Simulation summary

transition-state theory on RPBE with r²SCAN+rVV10's prefactor run on lone B ad-atom on Al(110) (remark: the same calculation in r2SCAN+rVV10 missed its lab check on barriers) finished: rate per path of hopping in the second easiest direction (25 °C) = 0.0012 s⁻¹, rate per path of hopping in the second easiest direction (100 °C) = 2.0 s⁻¹, rate per path of hopping in the second easiest direction (250 °C) = 9000 s⁻¹, rate per path of hopping in the second easiest direction (400 °C) = 960000 s⁻¹
r²SCAN+rVV10 on rev-vdW-DF2 geometries run on bare Pt(111), ordered monolayer of the amine C6H7N (R-NH2 → RNH2*, R = phenyl), 5 molecules per nm², 2 per cell (remark: not checked against measurements; not every molecule is bonded to the surface) finished: reaction energy per molecule (from the uncoated surface and the gas, negative if favourable) = -1.20 eV
RPBE//rev-vdW-DF2 run on the reaction Ti(CH3CH(CH3)O)4* → Ti(CH3CH(CH3)O)3(CH3C(CH3)O)* + H* on Si-terminated C54-TiSi2(111) precovered with 3.3 N(CH3)2 per nm², 1.82 nm² cell (remark: it binds differently on the clean surface) finished: energy of the transition state less that on the clean surface, both relative to the gas = 0.25 eV
B3LYP-D4/C-PCM with no outer waters run on aqueous [Ce(C2H5O7P2)(OH)(H2O)4], dodecahedral, singlet, ligand bound by 3 phosphoryl O, protonated at alcohol O and phosphoryl O; ligand, in any protonation state: 1-hydroxyethane-1,1-diphosphonate finished: shortest bond length from Ce to the ligand's phosphoryl O = 2.318 Å, longest bond length from Ce to the ligand's phosphoryl O = 2.416 Å, bond length from Ce to hydroxide = 2.107 Å, shortest bond length from Ce to water = 2.516 Å, longest bond length from Ce to water = 2.564 Å
DLPNO-CCSD(T)/CBS//B3LYP-D4 plus ωB97M-V/SMD solvation run on the aqueous cleavage of the B-O bond of B(OH)2-OSi(OH)3 (a cluster model of borosilicate glass) by HF2⁻, no further explicit waters, etchant at 1 mol/L, associative path (remark: this method missed its lab check; with so few waters the separated reactants lie too high, so the etchant seems too reactive) finished: Gibbs energy of the reactant complex relative to the separated reactants (25 °C) = -11.2 kJ/mol, Gibbs energy of the first transition state relative to the separated reactants (B-F forms and H transfer, 25 °C) = 21.2 kJ/mol, Gibbs energy of the intermediate relative to the separated reactants (adduct, 25 °C) = -13.8 kJ/mol, Gibbs energy of the second transition state relative to the separated reactants (B-O breaks and H transfer, 25 °C) = 45.6 kJ/mol, Gibbs energy of the product complex relative to the separated reactants (25 °C) = -34.1 kJ/mol
r²SCAN+rVV10//rev-vdW-DF2 run on Al(C2H5)3 adsorbed on the Al-terminated Al3Ti(110) surface precovered with 17.1 Al atoms/nm², surface cell area 1.4 nm² (remark: the same calculation in rev-vdW-DF2 missed its lab check on clean surfaces) finished: adsorption energy (negative if bound) = -0.94 eV
ωB97M-V/SMD//B3LYP-D4 with 12 explicit outer waters run on [WOF5]⁻ + e⁻ ⇌ [WOF5]²⁻ (aq) (remark: the method's mean absolute error on like measurements is 0.19 V) finished: standard reduction potential vs SHE = -0.05 V
r2SCAN run on amorphous In-Ga-Zn oxide (In:Ga:Zn = 4:1:1), O atom (bonded to 1 In and 2 Ga; to 2 In and 2 Ga without the defect; 1.73 Å from the defect) at interstitial H (charge +1; as a hydroxyl; nearest metals In at 2.4 Å, In at 2.6 Å, In at 2.7 Å, Ga at 2.8 Å and Ga at 2.8 Å) (remark: not checked against measurements; a learned potential made the glass; includes a lasting rearrangement of the glass; without the cell's charged background, about 0.2 eV higher per unit of positive charge; with the core hole its sign may differ) finished: initial-state O 1s binding-energy shift (relative to its element's mean in the defect-free film) = 0.35 eV, initial-state O 1s binding-energy shift (relative to the same atom without the defect) = -0.22 eV
HSE06 ΔSCF on r²SCAN+rVV10 geometries run on clean (110) surface of InP, C atom (bonded to 3 H and N; one of 8 alike) of intact adsorbed Hf(NMe2)4, θ = 0.68 nm⁻² (remark: not checked against measurements) finished: core-level C 1s binding-energy shift (relative to C bonded to 3 H and N in gaseous Hf(NMe2)4, a mean over 8 such atoms) = -0.55 eV
r²SCAN+rVV10 run on InSb(110) clean surface, reaction As2(g) → As2* (adsorption of a growth species), 1.80 nm² surface cell (remark: not checked against measurements; includes a rearrangement of the surface) finished: adsorption energy (negative if bound) = -1.39 eV
RPBE on r²SCAN geometries run on Mg on Mo's site in amorphous MoN, mean over sites (remark: not checked against measurements; a learned potential made the glass; other atoms move most in some hops; sites were chosen for an easy hop of the host's atom) finished: barrier to hop into a neighbouring Mo vacancy = 0.40 eV
r²SCAN ΔSCF on HSE06 geometries run on orthorhombic Hf0.5Zr0.5O2(100) on amorphous SiO2, Si atom (bonded to 4 O at 1.58 to 1.70 Å; 1.0 Å from the defect's centre; 1.0 Å into the amorphous SiO2 from the interface) at an O vacancy with added 2 H (charge +2; 0.7 Å into the amorphous SiO2 from the interface) in a stack (remark: atoms' shifts narrowly missed their lab check; one small model of the interface; the alloy is an ordered stand-in; includes a wider rearrangement of the stack; the frozen core made Si's shifts 12% too large in test molecules) finished: core-level Si 2p binding-energy shift (relative to the mean line inside the amorphous SiO2 without the defect) = 0.54 eV
r2SCAN run on interstitially incorporated H close to where the SiO2 film meets the Si(001) substrate in model 2, 1.1 Å inside the Si at interface 1, bonds to 2 Si in the +1 charge state and to 1 Si in the -1 charge state, Fermi level at Si VBM, against molecular H2 (remark: one site in one model; includes a wider rearrangement of the stack; not checked against measurements) finished: formation energy (charge +1) = 0.24 eV, formation energy (charge 0) = 0.80 eV
r²SCAN+rVV10 run on Ru(0001), with a quarter layer of O in hcp hollows (2×2), band of the symmetric C-H stretch of CH3 bonded to Ru (one mode per cell) at the reacting site after the step Pt(MeCp)Me3 → Pt(MeCp)Me2* + Me*, 1.0 nm² cell (remark: the product may have lower forms) finished: mean length of the stretching bonds = 1.094 Å, Cartesian force constant between the bond's two atoms (along the bond) = 29.8 eV/Å²
a mean-field microkinetic model on RPBE//rev-vdW-DF2 (worse than guessing on published processes) run on ALD cycle of Ni(EtCp)2 then H2O depositing Ni thermally on Ni(111), doses: 10 Pa for 2 s then 100 Pa for 10 s, with 5 s purges (remark: this model missed its lab check; the model has no sink for the precursor's carbon, so any that stays limits growth; no growth of Ni; that may be false, as this functional puts deposition too far uphill) finished: net Ni growth per cycle (100 °C) = 0.00 atoms/nm², net Ni growth per cycle (200 °C) = 0.00 atoms/nm², net Ni growth per cycle (300 °C) = 0.00 atoms/nm², net Ni growth per cycle (400 °C) = 0.00 atoms/nm²
optB86b-vdW on r²SCAN geometries run on Ti2AlC (space group P63/mmc), Au migration by the vacancy mechanism, on Al's site, paired with a vacancy of Al (remark: the same calculation in r2SCAN missed its lab check; diffusion in real samples may be far faster) finished: activation energy of diffusion with equilibrium vacancies (against bulk Al) = 3.68 eV
transition-state theory on RPBE//r²SCAN+rVV10 run on β-Si3N4(0001) slab capped with 6.0 NH2/nm² and 6.0 NH/nm², etch step (*N)2(*NH)TiF + HF(g) + H2O(g) → (*N)2TiF2···*NH2 + H2O(g) (HF adding across the Ti-N back bond (to *NH), with H2O as the proton's relay; Ti in place of the reacting Si atom), 1.50 nm² surface cell (remark: r2SCAN+rVV10 missed its lab check on barriers; a lower path may exist) finished: log10 of the rate constant of crossing the barrier in s⁻¹ (from the adsorbed state, 25 °C) = -7.1, log10 of the rate constant of crossing the barrier in s⁻¹ (from the adsorbed state, 250 °C) = 1.5, log10 of the rate constant of crossing the barrier in s⁻¹ (from the adsorbed state, 600 °C) = 6.2
ωB97M-V/SMD//B3LYP-D4 run on NH2O⁻-induced Si–Si bond breaking in water at a SiF-Si vertex of the H-passivated Si10 cage mimicking Si(111), microsolvated by 3 extra waters, 1 mol/L etchant, associative route (remark: this method missed its lab check) finished: Gibbs energy of the reactant complex relative to the separated reactants (25 °C) = 23.9 kJ/mol, Gibbs energy of the first transition state relative to the separated reactants (Si-O forms, 25 °C) = 29.5 kJ/mol, Gibbs energy of the first intermediate relative to the separated reactants (adduct, 25 °C) = -22.3 kJ/mol, Gibbs energy of the second transition state relative to the separated reactants (Si-O forms and Si-Si breaks, 25 °C) = 22.9 kJ/mol, Gibbs energy of the second intermediate relative to the separated reactants (with the bond broken and a new group on the center, 25 °C) = 13.8 kJ/mol, Gibbs energy of the third transition state relative to the separated reactants (H transfer, 25 °C) = 14.7 kJ/mol
r²SCAN+rVV10 run on bare GaAs(110) slab, etch step (*As)2(*AsH)GaCl → the surface without it + GaCl(g) (GaCl leaving; once the site has reacted with 1 HCl), 1.35 nm² surface cell (remark: a structure isn't fully relaxed; it's only for a move to another site; the saddle may be that of another motion) finished: Ga-As distance at the transition state (a bond that the reaction breaks, shortest of 3) = 2.95 Å, Ga-As distance at the transition state (a bond that the reaction breaks, longest of 3) = 5.18 Å
r²SCAN ΔSCF on HSE06+D3(BJ) geometries run on a-HfO2-coated WSe2 monolayer, W atom (bonded to 1 H at 1.88 Å and 5 Se at 2.49 to 2.53 Å; bonded to the added H; 3.1 Å into the monolayer WSe2 from the other interface) at a Se vacancy with added 2 H (charge -1; spin moment 1 μB; 2.0 Å into the monolayer WSe2 from the interface) in a stack (remark: atoms' shifts narrowly missed their lab check; one small model of the interface; the mean of any spin-split line) finished: core-level W 4f binding-energy shift (relative to the same atom without the defect) = -0.60 eV
PBE0-D3(BJ)/SMD//B3LYP-D4 with no outer waters run on aqueous conversion of [WO2(C7H4O3)(OH)(H2O)]⁻ (distorted octahedral, singlet, ligand bound by 1 carboxyl O and 1 phenolic O) to [WO2(C7H4O3)(OH)]⁻ (trigonal bipyramidal, singlet, ligand bound by 1 carboxyl O and 1 phenolic O), balanced by liquid water; ligand, in any protonation state: salicylate (remark: not checked against measurements) finished: standard Gibbs energy change at 25 °C = -3.6 kJ/mol
HSE06 ΔSCF on r²SCAN geometries run on amorphous Ga-Zn oxide (Ga:Zn = 5:1), Ga atom (with a share of the trapped electrons; neighbours O at 1.87, 1.89 and 1.91 Å; nearest metal Ga at 2.42 Å; 1.61 Å from the defect) at an O vacancy holding one H (charge -1; as H on metal; the missing O was bonded to 2 Ga and 1 Zn; nearest metals Ga at 1.6 Å, Ga at 1.6 Å, Zn at 2.3 Å, Ga at 2.9 Å and Ga at 3.1 Å) (remark: not checked against measurements; a learned potential made the glass; metals trap two of the electrons; without the cell's charged background, about 0.2 eV higher per unit of positive charge) finished: core-level Ga 2p binding-energy shift (relative to its element's mean in the defect-free film) = -0.65 eV
r2SCAN run on HfZrO4 (space group Pc), La on Zr's site next to W on Hf's site, polar orthorhombic phase, Hf and Zr in alternate (001) planes, charge +1 (remark: such values missed their lab check) finished: initial-state O 1s binding-energy shift from the perfect crystal (one atom 0.9 Å from the defect's centre) = 0.81 eV, initial-state O 1s binding-energy shift from the perfect crystal (one atom 2.1 Å from the defect's centre) = 1.53 eV, initial-state O 1s binding-energy shift from the perfect crystal (one atom 2.2 Å from the defect's centre) = -0.08 eV, initial-state O 1s binding-energy shift from the perfect crystal (one atom 2.6 Å from the defect's centre) = 0.73 eV, initial-state O 1s binding-energy shift from the perfect crystal (one atom 2.7 Å from the defect's centre) = 0.73 eV, initial-state O 1s binding-energy shift from the perfect crystal (one atom 2.9 Å from the defect's centre) = -0.02 eV
r²SCAN+rVV10 run on amorphous Sc2O3, reaction Sc-O + HF → Sc-F + H-O of one molecule with one Sc-O bond, at one 2.03 Å bond picked as typical, with the attacked Sc bonded to 6 O, and the leaving O to 4 Sc at angles of 92°, 98° and 119° to the bond (remark: a learned potential made the glass; other bonds change too; the molecule falls apart with no barrier; the attacked bond doesn't fully break; includes a lasting rearrangement of the glass) finished: zero-point correction to the reaction energy (from the free gas and the empty glass) = 0.08 eV
r²SCAN ΔSCF run on indium gallium oxide (amorphous, 1 In per 2 Ga), O atom (neighbours Ga at 1.86 Å (which has 4 O), In at 2.02 Å (4 O), In at 2.34 Å (5 O); 1.7 Å from the defect) at an O vacancy (charge +2; the missing O was bonded to 2 In and 1 Ga; nearest metals In at 1.6 Å, Ga at 2.6 Å, In at 2.6 Å, Ga at 3.1 Å and Ga at 3.6 Å) (remark: not checked against measurements; a learned potential made the glass; includes a lasting rearrangement of the glass; without the cell's charged background, about 0.2 eV higher per unit of positive charge) finished: core-level O 1s binding-energy shift (relative to its element's mean in the defect-free film) = 0.18 eV
optB88-vdW on rev-vdW-DF2 geometries run on bare tetragonal SrTiO3(001), TiO2-ended, ordered monolayer of the phosphonic acid C12H27O3P (R-PO(OH)2 → RPO3H* + H*, R = dodecyl, H* on a surface anion), 4.95 molecules per nm², 3 per cell (remark: not checked against measurements; a proton has passed between the heads, so the equation gives their average form) finished: reaction energy per molecule (from the uncoated surface and the gas, negative if favourable) = -3.96 eV
r²SCAN+rVV10 run on HfOF2 in the amorphous phase, top Hf atom (originally bonded to 6 F) carrying 1 NMe2 (the surface has 1 F fewer), 1.39 nm² surface cell (remark: one site of one small amorphous model) finished: Bader charge of the Hf atom = 2.84 e, total Bader charge of the ligands = -0.51 e, outward displacement of the Hf atom = -0.01 Å, length of the Hf atom's shortest bond to the surface = 2.01 Å, number of the Hf atom's remaining bonds to the surface = 4
LAK on r²SCAN geometries run on amorphous Ga-Zn oxide (Ga:Zn = 1:1), Zn atom (bonded to 4 O; 3.78 Å from the defect) at interstitial H (charge +1; as a hydroxyl; nearest metals Ga at 2.4 Å, Zn at 2.5 Å, Ga at 2.6 Å, Zn at 3.1 Å and Zn at 3.1 Å) (remark: such values missed their lab check; a learned potential made the glass; includes a lasting rearrangement of the glass) finished: quadrupole coupling C_Q of ⁶⁷Zn = 23.9 MHz
HSE06 run on h-boron nitride, Al(B)–B(N) complex, at the measured lattice, charge +1, spin 1/2, about Cs symmetry, nucleus: Al with 3 N at 1.77 to 1.99 Å, part of the defect, 2.19 Å from the atom with the most spin finished: net spin on the atom (in its Voronoi cell) = 0.128 electrons, net s spin on the atom (in its PAW sphere) = 0.018 electrons, net p spin on the atom (in its PAW sphere) = 0.041 electrons, net d spin on the atom (in its PAW sphere) = 0.008 electrons
HISS run on a-In-Ga-Zn-O (In:Ga:Zn = 1:4:1) containing an O_i defect, where, in charge state 0, a peroxide bond joins an O lying 1.94 Å from Ga and 2.22 Å from In to an O lying 1.93 and 2.27 Å from two Ga atoms (remark: a learned potential made the glass; not checked against measurements, and a related check on crystals missed; a single hole may be bound too weakly; one site in one model; a lower form of another sort isn't counted) finished: effective correlation energy U = -0.25 eV
RPBE run on Mg solute at a Σ7 (111) twist boundary in fcc Cu, solute concentration at the boundary of 1 atom/1.16 nm² (remark: only its sign in r2SCAN was checked against measurements) finished: Rice-Wang change in the work of separation per solute atom (negative if embrittling) (solute at its most stable site on either fracture surface) = -0.19 eV
DD-RSH-CAM run on ferroelectric lithium niobate (space group No. 161), Cl(i) (remark: a lower state may be missing; a further charge may be stable; this method missed its lab check) finished: lowest stable charge = -1 e